First-principles data

Calculations on the (10-10) surface of Ti2AlN [P63/mmc] (5.1 Å film) with DFT-HSE06 yield a calculated energy gap of 0.00 eV. Experimentally, bulk Ti2AlN (MAX phase, P63/mmc) has a band gap of 0 eV (a metal, no gap).